When substitutional Cd on the Au site (Cd_{Au}) in tetragonal Au2Cu (space group I4/mmm) (1 in 18) is calculated with DFT-HSE06 (remark: doubtful), the substitution energy is -0.31 eV.
We ran DFT-HSE06 on substitutional Ga on the Zn site (Ga_{Zn}) (site 2 of 3) in orthorhombic Sr2Zn4InAl3 (space group C222) (1 in 12) and found that its substitution energy is -0.42 eV.
We ran optB88-vdW on substitutional Ag on the Ni site (Ag_{Ni}) in monoclinic Ti3NiGe2Si2 (space group Pm) (1 in 4) (remark: doubtful: it includes the strain energy of another functional's geometry) and found that its substitution energy is 1.37 eV.
We ran DFT-PBEsol on substitutional Lu on the Ti site (Lu_{Ti}) in beta-barium orthotitanate (1 in 4) and found that its substitution energy is 3.55 eV.
We ran DFT-HSE06 on Ag substituting for Nb (5-fold site) in BaNb4O6 (space group P4/mmm) (1 in 16) and found that its substitution energy is 4.18 eV.
We ran HSE06+D3(BJ) on substitutional Hg on the Ga site (Hg_{Ga}) (site 2 of 3) in monoclinic In3Ga3SeTe5 (space group Cm) (1 in 9) and found that its substitution energy is 1.13 eV.
When substitutional Ti on the Ta site (Ti_{Ta}) (site 2 of 7) in orthorhombic Ta15Nb (space group Cmmm) (1 in 45) is calculated with DFT-HSE06, the substitution energy is 0.28 eV.
When substitutional F on the O site (F_{O}) (4-fold site) in tetragonal Ba2UCuO6 (space group I4/m) (1 in 18) is calculated with DFT-r2SCAN, the substitution energy is -0.97 eV.
When substitutional Pt on the Sn site (Pt_{Sn}) (6-fold site) in monoclinic tritin tetroxide (space group P2_1/c) (1 in 12) is calculated with rVV10, the substitution energy is 3.54 eV.
When substitutional As on the Se site (As_{Se}) (5-fold site) in tetragonal Ba2Se3 (space group I4_1md) (1 in 18) is calculated with DFT-HSE06, the substitution energy is 1.60 eV.
When substitutional Ga on the Zn site (Ga_{Zn}) (5-fold site) in monoclinic Ca3Cu3Zn8 (space group C2/m) (1 in 16) is calculated with DFT-r2SCAN, the substitution energy is -0.34 eV.
When Ga substituting for Zn in LaIrZn (space group P31m) (1 in 9) is calculated with DFT-PBEsol, the substitution energy is -0.59 eV.
When P substituting for S (site 3 of 6) in Bi3InS6 (space group Cm) (1 in 18) is calculated with rVV10, the substitution energy is 1.91 eV.
We ran DFT-r2SCAN on substitutional As on the Mg site (As_{Mg}) in akimotoite (magnesium metasilicate) (1 in 8) and found that its substitution energy is 9.34 eV.
We ran DFT-r2SCAN on As substituting for Te in CsRbTeSe (space group P3m1) (1 in 9) and found that its substitution energy is 1.65 eV.
We ran GAM on substitutional S on the O site (S_{O}) in orthorhombic SrScPO (space group Pmc2_1) (1 in 8) (remark: doubtful: it includes the strain energy of another functional's geometry) and found that its substitution energy is 2.88 eV.